First-principles data

LDA gives CO8Si3 in C2 an electron effective mass of 0.53 electron masses.
PET-OMat-S (machine-learned potential) predicts that ordered GeS0.2Se0.4Te0.4 in R3m (+2% biaxial strain in the (0001) plane, other dimensions held) has a lowest optical phonon at the zone centre (negative if imaginary) of 29.51 cm⁻¹.
OFR2 predicts that IrRu2W in Ama2 has a formation energy of -0.2 eV per atom.
PBEsol predicts that CuLaSi3 in Fmm2 has a density of states within about 0.4 eV of the Fermi level of 0.397 states/eV per atom.
r2SCAN predicts that ordered Mg0.8Hg0.2O in C2/m has an electron effective mass of 0.34 electron masses.
PBEsol predicts that Co2GeZr in Immm has a density of states within about 0.4 eV of the Fermi level of 0.487 states/eV per atom, a spin polarisation near the Fermi level of -2.64 %, a highest zone-centre vibration of the computed cell of 250.7 cm⁻¹ and a largest spin moment on one atom of 1.040 μB.
r2SCAN+SOC predicts that Mg3PtZn2 in P4/mmm has a volume of 17 Å³ per atom.
mBEEF predicts that BiO2PPd2Y2 in P4mm (remark: doubtful: it includes the strain energy of another functional's geometry) has a formation energy of -2.0 eV per atom.